Co1 In2 [Fddd] was studied in DFT (PBEsol), where its E_f equals -0.02 eV per atom.